DFT results

monoclinic manganese rhenium chloride MnReCl$_{6}$ in #5 was studied in r2SCAN+U, where its net moment equals 0.00 μB per atom.